Simulation summary

| crystal | space group | system | functional | remark | result |
|---|---|---|---|---|---|
| hexagonal GaN | - | calcium substitutional on gallium, spin magnetic moments of 1 and 0 μB in charge states 0 and -1, respectively | r2SCAN | - | mass-weighted displacement ΔQ between the charge states (0/-1) 0.81 amu^½ Å; largest displacement of an atom between the charge states (0/-1) 0.06 Å |
| 4H-SiC | #186 | nitrogen in an interstitial position, spin magnetic moments of 1 and 0 μB in charge states +2 and +1, respectively | HISS | - | mass-weighted displacement ΔQ between the charge states (+2/+1) 0.92 amu^½ Å; largest displacement of an atom between the charge states (+2/+1) 0.09 Å |
| zinc-blende SiGe | - | manganese in an interstitial position, ordered alloy, total magnetic moment 4 μB for q = +1 and 3 μB for q = 0 | DD-r2SCAN | the spin is unsure | mass-weighted displacement ΔQ between the charge states (+1/0) 1.69 amu^½ Å; largest displacement of an atom between the charge states (+1/0) 0.09 Å |
| diamond-cubic Ge | Fd-3m | Ti on Ge's site, net spin 0 μB at charge 0 and 1 μB at charge -1 | HSE06 | - | mass-weighted displacement ΔQ between the charge states (0/-1) 1.09 amu^½ Å; largest displacement of an atom between the charge states (0/-1) 0.02 Å |
| interstitial O near the interface of amorphous Al2O3 on amorphous InGaZn4O7 | - | 2.3 Å into the amorphous Al2O3 from interface 2, bonded to 3 Al at charge 0, bonded to 3 Al at charge -2 | HSE06 | one site in one model; a metastable level; the defect moves or rebonds away from this site; not converged with the cell's size; this method missed its lab check; includes rebonding | mass-weighted displacement ΔQ between the charge states (0/-1) 12.6 amu^½ Å |
| beta-Si3N4 | P63/m | C on Si's site next to interstitial H, net spin 0 μB at charge -1 and 1 μB at charge -2 | HISS | it has rearranged away from the named sites; one charge is never the lowest (negative U) | mass-weighted displacement ΔQ between the charge states (-1/-2) 3.63 amu^½ Å; largest displacement of an atom between the charge states (-1/-2) 0.64 Å |
| α-Al2O3 | R-3c | Sb on Al's site, net spin 0 μB at charge +2 and 1 μB at charge +1 | DD-r2SCAN | one charge is never the lowest (negative U) | mass-weighted displacement ΔQ between the charge states (+2/+1) 2.32 amu^½ Å; largest displacement of an atom between the charge states (+2/+1) 0.20 Å |
| ZnGaInO₄ | #10 | vacancy–aluminum defect pair (V(O)–Al(Ga)), no cation disorder, O site with first shell of 1 Ga + 3 In at mean distance 2.15 Å, net spin moment 0 μB in charge state +2 and 1 μB in charge state +1 | HSE06 | one charge is never the lowest (negative U); the pair isn't bound at some charges | mass-weighted displacement ΔQ between the charge states (+2/+1) 3.47 amu^½ Å; largest displacement of an atom between the charge states (+2/+1) 0.17 Å |
| monoclinic HfO2 | P21/c | Cu on Hf's site, net spin 1 μB at charge -2 and 0 μB at charge -3 | HISS | - | mass-weighted displacement ΔQ between the charge states (-2/-3) 2.54 amu^½ Å; largest displacement of an atom between the charge states (-2/-3) 0.25 Å |
| diamond cubic Si | Fd-3m | Cu on Si's site, net spin 1 μB at charge 0 and 0 μB at charge -1 | HSE06 | the spin is unsure | mass-weighted displacement ΔQ between the charge states (0/-1) 2.96 amu^½ Å; largest displacement of an atom between the charge states (0/-1) 0.18 Å |
| O vacancy in the near-interface region of a SiO₂/Si₃N₄ heterostructure | - | within a-SiO₂, 1.5 Å beyond interface 1, first shell of 2 Si | HSE06 | one site in one model; includes a wider rearrangement of the stack; not converged with the cell's size; this method missed its lab check; includes rebonding | mass-weighted displacement ΔQ between the charge states (+2/0) 19.7 amu^½ Å |
| beta-Ga₂O₃ | - | tellurium substitutional on oxygen, oxygen site having 3 gallium neighbours, mean distance 1.91 Å, excess of spin-up over spin-down worth 1 μB at charge +3 and 0 μB at charge +2 | r2SCAN | one charge is never the lowest (negative U) | mass-weighted displacement ΔQ between the charge states (+3/+2) 4.17 amu^½ Å; largest displacement of an atom between the charge states (+3/+2) 0.33 Å |
| V_O defect in the interface region of a-SiO₂ on a-InGaZnO₄ | - | within a-SiO₂, 1.5 Å beyond interface 2, first shell of 2 Si | HSE06 | one site in one model; one charge is only metastable; includes a wider rearrangement of the stack; the carrier is trapped on other atoms nearby; a lower state of another sort isn't counted; not converged with the cell's size; this method missed its lab check; includes rebonding | mass-weighted displacement ΔQ between the charge states (+2/0) 36.1 amu^½ Å |
| wurtzite AlN | - | nitrogen-on-aluminum antisite, spin magnetic moments of 0 and 1 μB in charge states +2 and +1, respectively | DD-r2SCAN | - | mass-weighted displacement ΔQ between the charge states (+2/+1) 3.59 amu^½ Å; largest displacement of an atom between the charge states (+2/+1) 0.55 Å |
| α-quartz SiO₂ | - | arsenic substitutional on oxygen, spin magnetic moments of 1 and 0 μB in charge states 0 and -1, respectively | HISS | a lower state was found | mass-weighted displacement ΔQ between the charge states (0/-1) 1.81 amu^½ Å; largest displacement of an atom between the charge states (0/-1) 0.12 Å |
| zinc-blende GaAs | F-43m | Ni on Ga's site, net spin 3 μB at charge 0 and 2 μB at charge -1 | r2SCAN | - | mass-weighted displacement ΔQ between the charge states (0/-1) 2.29 amu^½ Å; largest displacement of an atom between the charge states (0/-1) 0.12 Å |
| interstitial H in the near-interface region of the Al₂O₃/GaN(0001) system | - | 4.6 Å from interface 2 into the amorphous Al₂O₃ layer, N-polar GaN(0001̄) in contact with a-Al₂O₃, +1 charge state bonded to 1 O, -1 charge state bonded to 1 Al | HSE06 | one site in one model; its depth differs with its charge; this method missed its lab check; includes rebonding | mass-weighted displacement ΔQ between the charge states (+1/-1) 6.9 amu^½ Å |
| interstitial oxygen near the interface between amorphous HfO₂ and the underlying amorphous SiO₂ | - | 1.8 Å into the amorphous HfO2 from interface 2, bonded to 4 Hf at charge +2, bonded to 2 Hf + 1 Si at charge -2 | HSE06 | one site in one model; includes a wider rearrangement of the stack; the defect moves or rebonds away from this site; not converged with the cell's size; this method missed its lab check; includes rebonding | mass-weighted displacement ΔQ between the charge states (+2/0) 12.7 amu^½ Å |
| ZrHfO₄ | #7 | platinum substitutional on hafnium, spin magnetic moments of 1 and 0 μB in charge states -5 and -6, respectively | HSE06 | it has rearranged away from the named sites; one charge is never the lowest (negative U); an unsure charge correction | mass-weighted displacement ΔQ between the charge states (-5/-6) 3.41 amu^½ Å; largest displacement of an atom between the charge states (-5/-6) 0.16 Å |